GAM gives SnTe₄Ti (P2/m) (remark: doubtful: it includes the strain energy of another functional's geometry) an E_form of -0.1 eV atom⁻¹.

MACE-MPA-0 (machine-learned potential) gives YZrSbO6 (P-31c) an E_form of -2.8 eV atom⁻¹.